## HfNi4Al3 (#123)
HISS results
density of states within about 0.4 eV of the Fermi level: 0.337 states/eV per atom

## VOF(001) (#92), 6.1 Å film
DFT (r2SCAN) results
net moment: 0.67 μB/atom